Pb2GeSe3 in P3m1, P3m1 order with 33% unlike pairs
functional: DFT (PBEsol)
remark: doubtful: the cells may differ in a second way, such as a distortion that only some of them made, so their differences needn't come from the stated change
energy relative to the P-3m1 order with 33% unlike pairs: 0.094 meV/atom